Simulation summary

1. SrPdTe in P-6m2, #187: r2SCAN+rVV10 volume 26.3 Å³ per atom
2. BaSmFe2O5 in P4/mmm, #123: r2SCAN+U (remark: 4f levels left out) energy above hull 24 meV/atom, density 6.75 g/cm³, net moment without 4f moments 0.00 μB per formula unit
3. LaW2Si2C in P4/mmm, #123: r2SCAN bulk modulus 187 GPa
4. Y2ZrNi2 in Immm, #71: r2SCAN mean Bader charge (Y) 1.45 e, mean Bader charge (Zr) 0.48 e, mean Bader charge (Ni) -1.69 e